Calculated properties

formula  space group  case  theory  remark  result
Ti$_{2}$AlN  P6$_{3}$/mmc  vacancy-mediated migration of Cr, Al-site substitutional–vacancy pair, vacancy also on the Al site  optB86b-vdW on r2SCAN geometries  the same calculation in r2SCAN missed its lab check; diffusion in real samples may be far faster  activation energy of diffusion with equilibrium vacancies (against bulk Al) 3.97 eV
lead(II) zirconate  Pbam  $\mathrm{Au_{i}}$  hybrid DFT (HSE06)  this charge state isn't settled  distance from the Au atom to its nearest neighbour, O (charge +5) 1.98 Å; distance from the Au atom to its nearest neighbour, O (charge +3) 2.00 Å; distance from the Au atom to its nearest neighbour, O (charge +1) 2.05 Å; distance from the Au atom to its nearest neighbour, O (charge -1) 2.59 Å; distance from the Au atom to its nearest neighbour, Pb (charge -3) 2.64 Å; distance from the Au atom to its nearest neighbour, Pb (charge -5) 2.63 Å
TaC  Fm-3m  In migration by the interstitial mechanism  RPBE on r2SCAN geometries  not checked against measurements  migration barrier (in all three dimensions) 3.37 eV; solution energy at the highest saddle (against bulk In) 15.94 eV; energy of the true interstitial above the lowest form, where it takes a host atom's site 1.95 eV; migration barrier as a true interstitial, never resting on a host atom's site 1.42 eV
product complex for the gas-phase abstraction reaction Ta(CH$_{3}$O)$_{5}$ + NH$_{2}$ → Ta(CH$_{3}$O)$_{4}$(HCHO) + NH$_{3}$  -  multiplicity = 2  ωB97M-V//ωB97X-D3(BJ)  not checked against measurements  enthalpy at 298 K relative to the separated reactants -130.7 kJ/mol
c-boron nitride  -  $\mathrm{Va_{N}}$, net magnetization 0 μB (q = +1), 1 μB (q = 0)  HISS  such values missed their lab check  vertical emission energy if radiative (electron capture at charge +1) 0.69 eV; vertical photoionization energy (electron release from charge 0) 2.57 eV; vertical emission energy if radiative (hole capture at charge 0) 4.08 eV; vertical photoionization energy (hole release from charge +1) 5.97 eV
(001)-oriented polar orthorhombic Hf$_{0.5}$Zr$_{0.5}$O$_{2}$ film (space group Pca2_1) between two short-circuited TaN(110) electrodes  -  thickness: 8 cation planes, alloy: ordered, electrodes: TaN (B1) strained to the film, model: abrupt single-domain, P reference: cubic fluorite  TASK on r2SCAN+rVV10 geometries  not checked against measurements  out-of-plane electric field in the film (negative if it opposes the polarization) -4.8 MV/cm
isolated Na adatom on clean β-Mo$_{2}$N(001)  -  -  transition-state theory on rev-vdW-DF2  the same calculation in r2SCAN+rVV10 missed its lab check on barriers  rate per path of hopping in the easiest direction (25 °C) 1.5e+10 s⁻¹; rate per path of hopping in the easiest direction (100 °C) 4e+10 s⁻¹
OH-terminated α-cristobalite SiO$_{2}$(101) with 4.9 OH nm⁻² as single silanols  -  reaction O-Mg(C5H5)* + H2 → O-MgH* + CpH (co-reactant's ligand exchange; following O-H* + MgCp2 → O-Mg(C5H5)* + CpH; the grafted Mg is bonded to one O and one OH of the surface), periodic cell with a 1.63 nm² cross section  r2SCAN+rVV10  this method missed its lab check on barriers  activation barrier (from the adsorbed state) 1.15 eV; transition-state energy (relative to the separated reactants) 1.07 eV; reverse barrier (from the adsorbed products) 0.39 eV; overall barrier (largest rise from any state to a later one, desorption included) 1.45 eV
gaseous WCl5(NCMe)  -  name: (acetonitrile)pentachlorotungsten  G0W0@ωB97X-D3(BJ)//ωB97X-D3(BJ)  not checked against measurements  binding energy of occupied level 1 (counted from the highest, with levels of like energy grouped) 8.1 eV; binding energy of occupied level 2 (counted from the highest, with levels of like energy grouped) 10.3 eV; binding energy of occupied level 3 (counted from the highest, with levels of like energy grouped) 10.8 eV; binding energy of occupied level 4 (counted from the highest, with levels of like energy grouped) 11.1 eV; binding energy of occupied level 5 (counted from the highest, with levels of like energy grouped) 11.5 eV; binding energy of occupied level 6 (counted from the highest, with levels of like energy grouped) 12.3 eV
4H-SiC(000$\bar{1}$):H (1 H per top C)  -  etch step (*Si)3CH + HCl(g) → (*Si)3CCl + H2(g) (HCl replacing H), periodic slab with a lateral area of 0.98 nm²  rev-vdW-DF2//r2SCAN+rVV10  r2SCAN+rVV10 missed its lab check on barriers; on the hexagonally stacked one of this polytype's two terraces  activation barrier (from the adsorbed state) 3.21 eV; transition-state energy (relative to the separated reactants) 3.05 eV; reverse barrier (from the adsorbed products) 2.55 eV; overall barrier (largest rise from any state to a later one, desorption included) 3.21 eV
perovskite BaTiO$_{3}$:Ca,Zr (1 Ca_Ba + 1 Zr_Ti per 8 f.u.)  -  one quasirandom arrangement, vanishing stress tensor, sp. gr. R3m  r2SCAN+rVV10  not checked against measurements  share of O in the valence band edge 0.99; share of Ti in the conduction band edge 0.87; share of O in the conduction band edge 0.10
step ZrF4* + AlCl2* → AlCl2F* + ZrF3* on ZrAl3(110) (D0_23 structure, Al-terminated)  -  -  rev-vdW-DF2  this method missed its lab check  activation barrier from the separately adsorbed reactants 0.70 eV
amorphous In-Zn oxide (In:Zn = 1:2)  -  O atom (neighbours Zn at 1.87 Å (which has 4 O), Zn at 2.06 Å (4 O), In at 2.17 Å (6 O), Zn at 2.18 Å (4 O); 2.55 Å from the defect) at interstitial H (charge -1; as H on metal; nearest metals Zn at 1.6 Å, Zn at 1.7 Å, In at 2.8 Å, Zn at 2.8 Å and Zn at 3.3 Å)  LAK ΔSCF on r2SCAN geometries  not checked against measurements; a learned potential made the glass; usually not the lowest form at this charge; without the cell's charged background, about 0.2 eV higher per unit of positive charge  core-level O 1s binding-energy shift (relative to its element's mean in the defect-free film) -0.31 eV
wurtzite BeO with 16.7% Mg on the cation sublattice  -  fully relaxed, one Be$_{40}$Mg$_{8}$O$_{48}$ SQS, uniform switching through the layered hexagonal (P6_3/mmc) structure  DFT (PBEsol)  the same calculation in r2SCAN+rVV10 missed its lab check; real films switch at far lower fields  intrinsic coercive field from the path's steepest slope (forward) 40.1 MV/cm; intrinsic coercive field from the path's steepest slope (backward) 39.5 MV/cm
α-aluminum(III) oxide  -  ($\mathrm{Ga_{Al}}$–$\mathrm{Zr_{Al}}$) defect complex, charge 0, spin 1/2, about C1 symmetry, nucleus: Zr with 6 O at 2.00 to 2.19 Å, part of the defect and with the most spin  hybrid DFT (HSE06)  hardly checked against measurements for such a metal; this charge is never the stable one; much of the isotropic part may be the PAW potential's error; the isotropic part is numerically unsure by about 3 MHz; the orbital term is left out, and may be large; the isotropic part lacks core polarization  isotropic ⁹¹Zr hyperfine coupling a 133 MHz
rutile TiO2  P42/mnm  Os on Ti's site, charge 0, spin 1, about D2h symmetry, nucleus: Ti with 6 O at 1.91 to 2.00 Å, 3.59 Å from the atom with the most spin, mean of 4 alike  hybrid DFT (HSE06)  hardly checked against measurements for such a metal  isotropic ⁴⁷Ti hyperfine coupling a -0.52 MHz; axial ⁴⁷Ti hyperfine coupling b (A∥ = a + 2b) -0.30 MHz